With PBE+D3(BJ), we obtain for hexagonal Mo3 Re1 S8 (P-6m2) a ΔHf of -0.86 eV per atom.
Calculations on cubic Ge1 Zr1 (Fm-3m) with DFT (PBEsol) yield a ΔHf of -0.81 eV per atom.
Calculations on rhombohedral Ge2 Si1 Ta1 (R3m) with PET-MAD-S 1.6 (machine-learned potential) yield a ΔHf of 0.61 eV per atom.
Calculations on orthorhombic Ni7 Si8 Zr1 (Cmmm) with DFT (PBE) (remark: doubtful: it includes the strain energy of another functional's geometry) yield a ΔHf of -0.28 eV per atom.
Calculations on Al2SeS (P-3m1) with DFT-LDA yield a ΔHf of -0.84 eV per atom.
With DFT-LDA, we obtain for monoclinic ordered ZnS₀.₅Se₀.₅ (Cm) (remark: doubtful: it includes the strain energy of another functional's geometry) a ΔHf of -0.76 eV per atom.
With DFT (PBE), we obtain for cubic Ga1 La1 Li2 (Fm-3m) a ΔHf of -0.28 eV per atom.
Calculations on hexagonal Hf1 O9 Si3 Sr1 (P-6c2) with SCAN (remark: doubtful: it includes the strain energy of another functional's geometry) yield a ΔHf of -3.37 eV per atom.